Simulation summary

Q: What does r2SCAN give for RuRhAgCu (space group F-43m, No. 216)?
A: The density of states within about 0.2 eV of the Fermi level is 0.814 states/eV per atom, the mean Fermi velocity is 3.706 10⁵ m/s, the spin polarisation near the Fermi level is -53.53 % and the largest spin moment on one atom is 1.964 μB.